Calculated properties

* MoPd (#51): HSE (remark: doubtful: it includes the strain energy of another functional's geometry) E<sub>form</sub> 0.0 eV/atom
* In<sub>3</sub>GaAs<sub>2</sub>Sb<sub>2</sub> (#25): GGA-PBEsol bulk modulus K 50 GPa
* BeCdHg<sub>2</sub>Te<sub>4</sub> (#111): HSE calculated minimum direct band gap 1.175 eV
* Tl<sub>2</sub>MnCl<sub>5</sub>Br (#107): HSE calculated band gap E<sub>g</sub> 1.5 eV